DFT results

When AlN(10-10) with one OH on each top Al and one H on each top N, after 6.5 OH per nm² are replaced by Br (in-plane supercell area: 0.93 nm2) is calculated with r²SCAN+rVV10 (remark: the starting surface has a lower form), the valence-band maximum (VBM) of the upper half-slab on the absolute vacuum scale is -6.22 eV and the lowest empty level of the top half of the slab, measured from vacuum is -2.67 eV.